Computed values

At the r2SCAN+rVV10 level, a polar o-phase (Pca21) HfO2 (110) film with 8 layers of metal ions and vacuum on both sides (polar axis along c, each face with 3 extra O in peroxide form per 36 Å² surface cell) (remark: not checked against measurements) shows an effective coordination number in cation layer 1 (counted from the face with the higher vacuum level) of 6.1, an effective coordination number in cation layer 2 (counted from the face with the higher vacuum level) of 7.1, an effective coordination number in cation layer 3 (counted from the face with the higher vacuum level) of 6.8, an effective coordination number in cation layer 4 (counted from the face with the higher vacuum level) of 6.8, an effective coordination number in cation layer 5 (counted from the face with the higher vacuum level) of 6.8 and an effective coordination number in cation layer 6 (counted from the face with the higher vacuum level) of 6.8. According to ωB97M-V//ωB97X-D3(BJ), the process CFI3(g) + e⁻ → CI3(g) + F⁺(g) + 2e⁻ has a thermochemical threshold energy at 0 K of 21.71 eV. At the PBE0-D3(BJ)/SMD//B3LYP-D4 level, the aqueous cleavage of the Si-O bond of Si(OH)3-OSiH3 (a cluster model of SiO2) by water (helped by acetic acid) (with 3 extra explicit water molecules and 1 M etchant, via an associative route) (remark: this method missed its lab check) shows a Gibbs energy of the fourth transition state relative to the separated reactants (Si-O breaks, 25 °C) of 76.8 kJ/mol and a Gibbs energy of the product complex relative to the separated reactants (25 °C) of 21.4 kJ/mol. At the r2SCAN on r2SCAN+rVV10 geometries level, one H2 molecule in a-SiOCN containing 11 at.% H (Si40O40N18C10H14 cell) (min.-energy site, 1 cell, d(center–nearest atom) = 2.95 Å in pristine glass, min. contact d(H···H) = 2.84 Å) (remark: not checked against measurements; the glass is a bond-switching model) shows a solution energy (from the free gas, negative if bound) of -0.05 eV. At the dielectric-dependent range-separated hybrid r2SCAN level, As substitutional at the S site of freestanding single-layer 1T-PtS2 (remark: such values missed their lab check) shows a transition level above valence band (+1/0) of 0.37 eV, a transition level below conduction band (+1/0) of 2.79 eV, a transition level relative to the vacuum level (+1/0) of -6.90 eV, a transition level above valence band (0/-1) of 1.51 eV, a transition level below conduction band (0/-1) of 1.65 eV and a transition level relative to the vacuum level (0/-1) of -5.76 eV. According to r2SCAN+rVV10, wurtzite-type Al0.75Sc0.25N containing Hf at 6.25% of cation sites and charge-balancing cation vacancies at 2.08% of cation sites ((0001) epitaxial film, +1% biaxial strain, alloy modeled by one Al32Sc12Hf3N48 SQS) has a volume per cation site of 23.03 Å³, a c/a ratio of 1.472, a mean internal parameter u of 0.4095 and a mean in-plane stress (positive if tensile) of 3.0 GPa. According to r2SCAN+rVV10, monoclinic Hf0.5Zr0.5O2 of space group P21/c doped with Y (6.25% of cation sites) and Ti (3.12% of cation sites), compensated by vacancies on 1.56% of O sites (cell and ions relaxed to zero stress, single Zr15Hf14Y2TiO63 SQS cell) has a density of 7.584 g/cm³ and an effective polar phonon frequency of 343 cm-1. At the HSE06 on r2SCAN geometries level, an O atom (bonded to 2 In and 2 Ga; 3.76 Å from the defect) at interstitial H (charge -1; as H on metal; nearest metals In at 1.8 Å, In at 2.2 Å, Ga at 2.3 Å, In at 2.6 Å and Ga at 3.5 Å) in amorphous indium gallium oxide with an atomic In:Ga ratio of 2:1 (remark: such values missed their lab check; a learned potential made the glass; usually not the lowest form at this charge; the sign means little, as η is near 1) shows a quadrupole coupling C_Q of ¹⁷O of 3.37 MHz. At the r2SCAN level, a freestanding 1.18 nm (001) film of tetragonal niobium arsenide NbAs (I41md) (8-atomic-layer slab, asymmetric termination, ordered F adsorption on the Nb-terminated top side at a coverage of 8.3 × 10¹⁴ atoms/cm²) shows a relaxed interlayer spacing (layers 1 and 2 from the top) of 1.013 Å, a relaxed interlayer spacing (layers 2 and 3 from the top) of 1.952 Å and a relaxed interlayer spacing (layers 3 and 4 from the top) of 0.995 Å. According to rev-vdW-DF2//r2SCAN+rVV10, Al(NMe2)3 adsorbed on bare anatase TiO2(101) (coverage 0.86 per nm², intact) (remark: not checked against measurements; the gap nearly closes, so it's sensitive to the cell and method; counts from the monomer, though the vapour can be largely dimers; at best metastable, as a reacted form is lower in r2SCAN+rVV10) has an adsorption energy (negative if bound) of -2.68 eV. According to r2SCAN ΔSCF on r2SCAN+rVV10 geometries, an O atom (in CH3O3S; bonded to S; accepting an H bond from O; one of 2 alike) of reacted MeSO3H (split into CH3O3S (on Al) and H (on O)) on am-Al2O3 with a surface OH concentration of 7.2 per nm² (surface coverage 0.90 nm⁻²) (remark: its lab check passed, but had no case like this; one small patch, and a learned potential made the glass; the surface is metastable, as it has a lower form; other products may be lower) has a core-level O 1s binding energy (from the vacuum level of the adsorbate-free surface, calibrated to one measured line) of 537.40 eV, a core-level O 1s binding-energy shift (relative to the substrate's own line) of 1.37 eV, an initial-state part of the O 1s shift (relative to the substrate's own line) of 0.82 eV and a final-state (screening) part of the O 1s shift (relative to the substrate's own line) of 0.55 eV. At the rev-vdW-DF2//r2SCAN+rVV10 level, the reaction Cl* + H* → HCl(g) (recombinative desorption) at neighbouring atoms of two dimers in one row (Si-Cl and Si-H) on otherwise clean Si(001)-2×1, with one As atom just under the site (2.36 nm² cell) (remark: r2SCAN+rVV10 missed its lab check on barriers; no saddle was found) shows an activation barrier of 2.61 eV. At the RPBE level, CH3 on a (2×2)-O overlayer at fcc hollows on Ir(111), θ_O = 1/4 ML (molecularly adsorbed at 0.98 per nm²) (remark: not checked against measurements) shows an adsorption energy (negative if bound) of -1.72 eV. At the PBEsol level, Ruddlesden-Popper Sr4Ti3O10 ((001) film at -3% biaxial strain, space group Cmce) (remark: not checked against measurements; the Ruddlesden-Popper cell can't hold tilts that may lower it) shows a lowest zone-center optical phonon (34-atom cell, no LO-TO splitting) of 76 cm-1 and a highest zone-center optical phonon (34-atom cell, no LO-TO splitting) of 865 cm-1. According to r2SCAN, a Cd_Pb center in orthorhombic lead zirconium oxide PbZrO3 (Pbam) (Wyckoff position 4h, coordinated by 8 O at 2.73 Å on average) (remark: this charge state isn't settled) has a distance from the Cd atom to its nearest neighbour, O (charge +1) of 2.25 Å, a displacement of the Cd atom from the lattice site (charge +1) of 0.26 Å, a distance from the Cd atom to its nearest neighbour, O (charge 0) of 2.25 Å, a displacement of the Cd atom from the lattice site (charge 0) of 0.25 Å, a distance from the Cd atom to its nearest neighbour, O (charge -2) of 2.79 Å and a displacement of the Cd atom from the lattice site (charge -2) of 0.42 Å. At the r2SCAN+rVV10 level, one CO2 molecule in non-crystalline silicon oxycarbide containing 9 atom % C but no H (simulation cell Si42C10O64) (at one cell's bottleneck, in a ring of 10 Si, 1 C and 9 O atoms, centred 2.43 Å from the nearest atom of the undisturbed glass, closest contact C to O 2.52 Å, at the transition state) (remark: the glass is a bond-switching model; for the intact gas, which may also react with the glass) shows a harmonic wavenumber of the guest with the glass held still (7th highest mode) of 140 cm-1 and a harmonic wavenumber of the guest with the glass held still (8th highest mode) of 60 cm-1. At the HSE06 level, SiO2 deposited on Si(111) (interface #2) (remark: one small model of the interface; this method missed its lab check) shows a valence band offset (VBM of Si less that of amorphous SiO2) of 3.65 eV and a conduction band offset (CBM of amorphous SiO2 less that of Si) of 2.70 eV. At the r2SCAN ΔSCF level, an O atom (neighbours Ga at 1.89 Å (which has 4 O), Zn at 1.90 Å (4 O), In at 2.17 Å (4 O), In at 2.36 Å (6 O); 2.44 Å from the defect) at interstitial H (charge -1; as H on metal; nearest metals Zn at 1.9 Å, In at 2.0 Å, In at 2.2 Å, Zn at 3.2 Å and Ga at 3.3 Å) in non-crystalline In–Ga–Zn oxide with [In]:[Ga]:[Zn] = 5:1:6 (remark: not checked against measurements; a learned potential made the glass; usually not the lowest form at this charge; without the cell's charged background, about 0.2 eV higher per unit of positive charge) shows a core-level O 1s binding-energy shift (relative to its element's mean in the defect-free film) of 0.65 eV. According to CCSD(T)//PBE0-D3(BJ), the gas-phase reaction TeF2 → TeF + F (remark: spin-orbit coupling is treated only roughly) has a bond dissociation enthalpy at 298 K of 352.2 kJ/mol. According to optB88-vdW//rev-vdW-DF2, the reaction Ni(CH3N(CH3)CH2CHN(CH3)CH3)* → Ni* + CH3N(CH3)CH2CHN(CH3)CH3* on Ni-terminated δ-Ni2Si(100) (axes b < a < c) (remark: the same calculation in rev-vdW-DF2 missed its lab check) has an activation barrier from the adsorbed reactant of 0.70 eV. According to r2SCAN+rVV10, Si-doped rutile TiO2 (4 Si replacing Ti in 8 formula units) (one special quasirandom structure, stress-free, monoclinic Cm, axes of the ideal rutile cell ordered a ≤ b) (remark: not checked against measurements; undoped rutile TiO2 comes out much too soft; includes local shifts around the defects) has a mean polar displacement of Ti along a of 0.050 Å, a mean polar displacement of Ti along b of 0.050 Å and a mean polar displacement of Ti along c of 0.003 Å. At the PBE0-D3(BJ)//ωB97X-D3(BJ) level, the polar dissociation of gaseous ZrCl3(NC4H8) under electron impact (negative ion: ZrCl3⁻, positive ion: rearranged NC4H8⁺) (ligand: pyrrolidino) (remark: not checked against measurements; a ground state's spin is unsure) shows a thermochemical threshold energy at 0 K of 7.73 eV. At the PBEsol on r2SCAN geometries level, substitutional In solute on the Si site at a coherent (111) twin boundary in cubic SiC (F-43m) (ortho-twin, in the -1 charge state) (remark: not checked against measurements) shows a segregation energy (on the site nearest the fault plane, negative if bound, from the side of the polar fault on which the guest's energy is lower) of -0.024 eV. According to RPBE ΔSCF on r2SCAN+rVV10 geometries, a surface Ru atom (bonded to 9 Ru, and to C of the adsorbate; level with the adsorbate-free surface's top heavy atom; one of 3 alike) beside reacted AlMe2Cl (split into CH3Al (on Ru), CH3 (on Ru) and Cl (on Ru)) on bare Ru(0001) slab (surface coverage 0.99 nm⁻²) (remark: its lab check passed, but had no case like this; other products may be lower) has a core-level Ru 3d5/2 binding energy (from the Fermi level, calibrated to one measured line) of 279.79 eV and a core-level Ru 3d5/2 binding-energy shift (relative to the substrate's own line) of -0.20 eV.